DFT results

PBEsol predicts that the hydrogen interstitial (H_i) in BN (F-43m) (uncharged, spin magnetic moment 1 μB) (remark: from a small supercell, whose images affect the defect strongly) has a minimum hydrogen–nitrogen separation r_min of 1.05 Å, a k_stretch(H–N) for the nearest N of 19.4 eV/Å², a minimum hydrogen–boron separation r_min of 1.31 Å, a k_stretch(H–B) for the nearest B of -0.9 eV/Å², a H–B distance (2nd to 4th nearest B atoms) of 2.01 Å and a H–B stretching force constant for the 2nd to 4th nearest B atoms of 3.7 eV/Å².